First-principles data

At the r2SCAN+U level, YCu3Pd4O12 in Im-3 shows a mean Bader charge on yttrium atoms of 2.29 e, a mean Bader charge on copper atoms of 1.21 e, a mean Bader charge on palladium atoms of 1.45 e and a mean Bader charge on oxygen atoms of -0.98 e. According to DFT-r2SCAN, MAX-phase Zr2InN has a mean Bader charge on zirconium atoms of 1.48 e, a mean Bader charge on indium atoms of -0.97 e and a mean Bader charge on nitrogen atoms of -1.98 e.